Calculated properties

crystal  system  theory  remark  Zn 2p XPS binding energy shift vs. the mean over Zn atoms in the defect-free film [eV]
a-InGaZnO4 (low density, 5.53 g/cc)  Zn atom (neighbours O at 1.86, 1.88 and 1.89 Å; nearest metal Ga at 2.94 Å; 3.48 Å from the defect) at interstitial H (charge +1; as a hydroxyl; nearest metals Ga at 2.4 Å, In at 2.7 Å, Ga at 2.8 Å, Zn at 2.9 Å and In at 3.5 Å)  r²SCAN ΔSCF  not checked against measurements; a learned potential made the glass; without the cell's charged background, about 0.2 eV higher per unit of positive charge  0.46